Crystal  Space group  Method  Mean Bader basin volume (Tl) [Å³]  Mean Bader basin volume (Mo) [Å³]  Mean Bader basin volume (O) [Å³]
TlMo6O17  P-3m1  r2SCAN+U  27.6  10.1  16.0